Computed values

formula, symmetry, system, functional, result
In2SbGaAlAs5, Cm, under uniaxial strain of +3% in the [001] direction, B1WC, calculated smallest direct gap 1.201 eV
CuInPd, P2_1/m, -, PBEsol, "density of states within about 0.2 eV of the Fermi level 0.273 states/eV per atom; shear modulus (Hill average) 46.21 GPa; Young's modulus (Hill average) 125.1 GPa; Drude plasma energy (mean over directions) 7.358 eV; resistivity times mean free path, ρλ (mean over directions) 9.932 10⁻¹⁶ Ω m²; Poisson's ratio (Hill average) 0.354"
Mg2Si2PSbAs2, C2, under biaxial strain of -1.5% in the (001) plane, DD-RSH-CAM, calculated band gap 1.5 eV
KNa2P, Pmmn, -, r2SCAN, lowest optical phonon at the zone centre (negative if imaginary) 52.01 cm⁻¹